Simulation summary

DFT (LDA) gives As6 Sb1 Sn5 (Cm) a mean density of states in a window of roughly ±0.4 eV centred on EF of 0.392 states/eV per atom.
DFT-PBE gives C1 Mn1 Nb1 (Pnc2) a mean density of states in a window of roughly ±0.4 eV centred on EF of 0.684 states/eV per atom, an electron spin polarization in an energy window around EF of 18.66 % and a largest atomic spin magnetic moment of 1.661 Bohr magnetons.
PBE+D3(BJ) gives As1 Bi7 Te4 (P3m1) (at the lattice parameters of Bi₇AsSe₄) a mean density of states in a window of roughly ±0.4 eV centred on EF of 0.407 states/eV per atom.
DFT (r2SCAN) predicts that RuCo2NiSi8 (Cm) (at 4 GPa) has a mean density of states in a window of roughly ±0.4 eV centred on EF of 0.315 states/eV per atom.
DFT-PBE predicts that B8 Mo1 W3 (P3m1) (shear strain of +2.25% between the [112̄0] and [11̄00] directions) has a mean density of states in a window of roughly ±0.4 eV centred on EF of 0.284 states/eV per atom, a strain energy of 3.295 meV atom⁻¹ and a shear component of the stress tensor of 5.109 GPa.
DFT (r2SCAN) gives HfZr5N6 (C2/m) (-1% biaxial strain in the (100) plane) a mean density of states in a window of roughly ±0.4 eV centred on EF of 0.291 states/eV per atom.
DFT-PBEsol predicts that Re8 Ti3 Zr1 (P3m1) (shear strain of +2.25% between the [112̄0] and [11̄00] directions) has a mean density of states in a window of roughly ±0.4 eV centred on EF of 1.053 states/eV per atom, a strain energy of 1.649 meV atom⁻¹ and a shear component of the stress tensor of 1.424 GPa.
rev-vdW-DF2 gives Pt3 Re1 S1 Se7 (P3m1) a mean density of states in a window of roughly ±0.4 eV centred on EF of 0.417 states/eV per atom.
DFT (r2SCAN) gives Au2 In6 Sn1 (P3̄m1) ((0001)-plane biaxial strain: -2.4%) (remark: doubtful) a mean density of states in a window of roughly ±0.4 eV centred on EF of 0.325 states/eV per atom and a strain energy of 9.272 meV atom⁻¹.
DFT-PBE predicts that In1 Mg10 Tl1 (C2) ((001)-plane biaxial strain: -1.2%) has a mean density of states in a window of roughly ±0.4 eV centred on EF of 0.401 states/eV per atom, a strain energy of 1.336 meV atom⁻¹ and an average in-plane stress (σxx + σyy)/2 (tensile > 0) of -0.768 GPa.
DFT (r2SCAN) gives Nb3MoCo8 (P-4m2) (at 12 GPa) (remark: doubtful: a missing or small moment may come from starting with too little spin, or none) a mean density of states in a window of roughly ±0.4 eV centred on EF of 1.425 states/eV per atom.
DFT (LDA) predicts that Ge2 Si1 Te8 Zr1 (C2/m) has a mean density of states in a window of roughly ±0.4 eV centred on EF of 0.563 states/eV per atom.